First-principles data

Sn_Zn defect near the interface between amorphous Al2O3 and the amorphous InGaZn4O7 beneath it, distance to interface 2 = 2.7 Å, in a-InGaZn4O7, O coordination number 4
functional: DFT-HSE06
remark: one site in one model; one charge is only metastable; the glass itself may hold the carrier; this method missed its lab check
(+2/+1) charge transition level above the VBM of amorphous InGaZn4O7: 3.13 eV
E_c − E(+2/+1), amorphous InGaZn4O7: -0.66 eV
(+2/+1) charge transition level above the VBM of amorphous Al2O3: 3.31 eV
E_c − E(+2/+1), amorphous Al2O3: 2.13 eV

Zn_Hf defect near the interface between amorphous HfO2 and the amorphous InGaZn4O7 beneath it, distance to interface 2 = 1.1 Å, in a-HfO2, O coordination number 6
functional: TASK
remark: one site in one model; involves a charge at which the stack's own anions bond to each other; not converged with the cell's size; the same calculation in HSE06 missed its lab check
(0/-2) charge transition level above the VBM of amorphous InGaZn4O7: 0.34 eV